According to r2SCAN+SOC, a (001)-oriented surface of Au1 Bi4 Pd1 (P2$_1$/c) (10.2 Å slab) has a WF of 4.03 eV.
According to MACE-MPA-0 (machine-learned potential), Ni5 Pd1 Pt4 (P4/mmm) has a compression modulus of 214 GPa.
At the HSE06 level, Cu1 Nb2 Ti1 (P4mm) shows an electronic density of states near the Fermi level (within about 0.2 eV) of 0.692 states/eV per atom and an average Fermi velocity of 4.513 10⁵ m/s.
At the HSE06 level, a slab model of the (010) surface of O4 Ta1 Ti1 (around 11 Å in thickness, indices relative to the ordered structure's axes, outermost O exchanged for S) shows a net magnetic moment μ of 0.17 μB/atom.
According to HSE06, a neutral vacant Al site (Vac$_{Al}$) (next to 8 Al, 2 Cu and 2 Ta) in Al6 Cu1 Ta1 (P4/mmm) (cell size N$_{atoms}$ = 32) has an electronic density of states near the Fermi level (within about 0.4 eV) of 0.390 states/eV per atom.
According to MS-B86bl, Al1 Au1 Ca1 (P4/nmm) (remark: doubtful: it includes the strain energy of another functional's geometry) has an E$_{form}$ of -0.71 eV/atom.
According to vdW-DF2, a neutral Hf vacancy (site 2 of 2) in Hf4VC5 (R-3m) (30-atom cell, from the pure elements) (remark: doubtful: it includes the strain energy of another functional's geometry) has a defect formation enthalpy ΔH$_f$ of 6.59 eV.
At the r2SCAN level, a substitutional Ge impurity at the O site (Ge$_{O}$) (6-fold site) in T′-La$_2$CuO$_4$ (sublattice concentration 1/20) shows a length of lattice vector c of 12.46 Å, an average of the 2 shortest interatomic distances from the doping site of 1.852 Å and a change in cell volume per atom of 6.299 %.
At the r2SCAN level, As4 Cd1 Si2 Zn1 (I-4) shows an electron band mass of 0.10 m₀.
According to r2SCAN, Ba4 Se3 Te1 (Im-3m) has an electron band mass of 0.34 m₀.
At the PBEsol level, As2 Bi1 In6 Ti15 (Fmmm) shows an E$_{form}$ of -0.32 eV/atom.
At the PBEsol+D3 level, the neutral H interstitial (H$_{i}$) in As2 K3 Na2 Rb1 (P3m1) (cell size N$_{atoms}$ = 32) shows a calculated largest energy gap near the Fermi level of 0.412 eV and a calculated occupied-unoccupied gap of 0.000 eV.
According to HSE06, a neutral O vacancy (next to 1 Mg and 3 Zn) in MgCdZnO3 (P63mc) (48-atom cell, from the pure elements) has a defect formation enthalpy ΔH$_f$ of 4.68 eV.
According to r2SCAN, a neutral In-on-Mg antisite (In$_{Mg}$) in In4 Mg4 Sn1 (I4/mmm) (27-atom supercell, elemental reference states) has a defect formation enthalpy ΔH$_f$ of 0.25 eV.
According to HSE06, Cd5 S1 Te4 (C2/m) has a calculated energy band gap of 0.00 eV.
At the HSE06 level, a neutral vacant Nb site (Vac$_{Nb}$) in Ca1 Nb1 O6 Sr2 (P2$_1$/c) (40-atom supercell, elemental reference states) (remark: doubtful: it includes the strain energy of another functional's geometry) shows a defect formation enthalpy ΔH$_f$ of 8.93 eV.